Computed values

Pb5Sn3SSe7 (Pm) | r²SCAN | lattice parameter along the a axis 7.565 angstrom | b-axis length 4.297 angstrom | length of lattice vector c 14.33 angstrom
CoIrAl$_6$ (Cm, No. 8) | PBEsol | lattice parameter along the a axis 4.839 angstrom | b-axis length 2.797 angstrom | length of lattice vector c 17.49 angstrom | mass density 5.818 g cm⁻³ | mean NN distance 2.648 angstrom | average nearest-neighbor distance around Ir (CN = 12) 2.684 angstrom
ScGa3Al2N6 (P-4m2), Ge substituting for Ga (site 1 of 2), 1 in 12 | r²SCAN | lattice parameter along the a axis 3.193 angstrom | length of lattice vector c 13.59 angstrom | average of the 4 shortest interatomic distances from the doping site 1.894 angstrom | relative variation of the volume per atom 0.189 %
Y$_2$Co$_3$ZnGe$_4$ (P-4m2, No. 115) | r²SCAN | lattice parameter along the a axis 4.058 angstrom | length of lattice vector c 9.877 angstrom
Tl$_2$SiSe$_3$ (P-1, No. 2), iodine dopant on a selenium site (ISe) (site 3 of 3), with 16.7% iodine | r²SCAN | lattice parameter along the a axis 7.098 angstrom | b-axis length 7.132 angstrom | length of lattice vector c 9.108 angstrom | average of the 2 shortest interatomic distances from the doping site 2.754 angstrom | relative variation of the volume per atom 5.929 %
Ti$_8$In (I4/mmm, No. 139) | r²SCAN | lattice parameter along the a axis 8.940 angstrom | length of lattice vector c 3.989 angstrom | mass density 5.186 g cm⁻³ | mean NN distance 2.842 angstrom | minimum interatomic distance 2.806 angstrom
SrMg$_2$InSn (I4mm, No. 107), lanthanum dopant on a strontium site (LaSr), substitution level 1/9 | r²SCAN | lattice parameter along the a axis 4.701 angstrom | length of lattice vector c 12.58 angstrom | average of the 16 shortest interatomic distances from the doping site 3.754 angstrom | relative variation of the volume per atom -0.571 %
BaAu$_3$Si (P2$_1$/m, No. 11), lead dopant on a silicon site (PbSi), substitution level 1/6 | PBEsol | lattice parameter along the a axis 4.627 angstrom | b-axis length 9.163 angstrom | length of lattice vector c 5.330 angstrom | average of the 6 shortest interatomic distances from the doping site 2.786 angstrom | relative variation of the volume per atom 2.926 %